We ran r2SCAN+rVV10 on tetragonal PbSnTe2 (No. 123) (remark: has imaginary modes) and found that its softest phonon mode frequency (negative if unstable) is -41 cm⁻¹. When rhombohedral Pb2CoTeO6 (No. 148) is calculated with r2SCAN+U (remark: has imaginary modes), the softest phonon mode frequency (negative if unstable) is -22 cm⁻¹ and the upper limit of the phonon spectrum is 708 cm⁻¹. We ran DFT (r2SCAN) on tetragonal Rh3P2 (No. 115) (remark: has imaginary modes) and found that its softest phonon mode frequency (negative if unstable) is -51 cm⁻¹ and its upper limit of the phonon spectrum is 413 cm⁻¹. When monoclinic NbI3 (No. 12) is calculated with r2SCAN+rVV10 (remark: has imaginary modes), the softest phonon mode frequency (negative if unstable) is -102 cm⁻¹, the upper limit of the phonon spectrum is 212 cm⁻¹ and the highest longitudinal-optic mode frequency at the Brillouin zone centre is 208 cm⁻¹.